orthorhombic Ga2SiO5 (space group Pnnm) by r²SCAN → formation energy -2.42 eV/atom
monoclinic Sn2In2O5 (space group P2/c) by r²SCAN+rVV10 → formation energy -1.62 eV/atom
BiInNbTe5 (space group P3) by r²SCAN+rVV10 → formation energy -0.31 eV/atom
rock-salt CaTe by r²SCAN → formation energy -1.93 eV/atom; vs experimental value: formation enthalpy -65 kcal/mol (NaCl type, 298 K)
orthorhombic Ga2FeN3 (space group Cmc2_1) by r²SCAN → formation energy -0.41 eV/atom
Y2Mn3Ni (space group P63/mmc) by r²SCAN → formation energy -0.13 eV/atom
triclinic NbTi2NiN5 (space group P-1) by r²SCAN → formation energy -1.09 eV/atom
tetragonal Cu2NaSe2 (space group I4/mmm) by r²SCAN+rVV10 → formation energy -0.54 eV/atom
Ni2TaO4 (space group P2/m) by r²SCAN+U → formation energy -1.85 eV/atom
monoclinic MgCu2Y2S5 (space group P2_1/c) by r²SCAN+rVV10 → formation energy -1.62 eV/atom
monoclinic Ag5Nb3 (space group P2_1/m) by r²SCAN → formation energy 0.02 eV/atom
monoclinic MoFeLaSrO6 (space group P2_1) by r²SCAN+U → formation energy -2.73 eV/atom